| Crystal | Symmetry | Case | Method | Result |
|---|---|---|---|---|
| YNbO4 | I41/amd | - | r²SCAN | net moment 0.00 μB/atom |
| Nb2Cd | Fmmm | - | PBE | energy of formation 0.09 eV/atom |
| intermetallic CaPdAg | #62 | - | r²SCAN | density 6.67 g/cm³; energy above competing phases 34 meV/atom; cohesive energy 3.50 eV/atom; states at Fermi level 0.32 per eV per atom |
| Rb2 Se3 Si1 | #12 | temperature: 300 | Boltzmann equation in PET-MAD, on a structure that the potential relaxed and DFT didn't | mean lattice thermal conductivity at 300 K by the Boltzmann equation in a learned potential 0.41 W/(m K); lattice thermal conductivity in its best direction at 300 K by the Boltzmann equation in a learned potential 0.53 W/(m K); lattice thermal conductivity in its worst direction at 300 K by the Boltzmann equation in a learned potential 0.29 W/(m K); ratio of the best direction's lattice thermal conductivity to the worst's at 300 K by the Boltzmann equation in a learned potential 1.86; mean lattice thermal conductivity with one isotope of each element at 300 K by the Boltzmann equation in a learned potential 0.42 W/(m K); mean width of the phonons, as a share of their frequency, at 300 K by the Boltzmann equation in a learned potential 7.8 % |